First-principles data

Zr<sub>2</sub>TiTe<sub>4</sub> in C2/m, monoclinic, (20-1)-oriented surface / RPBE / ΔE_Cl (RPBE): -1.29 eV
YZn5 in P6/mmm / RPBE (remark: −1.67 eV and −1.89 eV on other faces) / ΔE_Cl (RPBE): -1.36 eV
Ti<sub>3</sub>MoAl<sub>2</sub> in P-3m1, trigonal / RPBE / ΔE_Cl (RPBE): -2.282 eV
Cu<sub>3</sub>AsS<sub>4</sub> in P-43m, cubic, (100)-oriented surface, slab: large / RPBE / ΔE_Cl (RPBE): 0.29 eV
YCu2Al5 in Immm, (010) surface, slab: large / RPBE / ΔE_Cl (RPBE): -1.45 eV
SrAu<sub>2</sub>Zn<sub>9</sub> in I4<sub>1</sub>/amd, tetragonal, (110)-oriented surface, slab: large / RPBE (remark: relaxed again to a volume 8% larger than its try's) / ΔE_Cl (RPBE): -1.72 eV / E<sub>ads</sub> of OH (RPBE): -0.91 eV / RPBE ΔΔE_ads (Cl − OH): -0.81 eV
ZrTi<sub>3</sub>As<sub>2</sub> in I4mm, tetragonal, (001)-oriented surface / RPBE / ΔE_Cl (RPBE): -2.35 eV
TaW<sub>7</sub> in Im-3m, cubic, (110)-oriented surface, slab: large / RPBE / ΔE_Cl (RPBE): -1.61 eV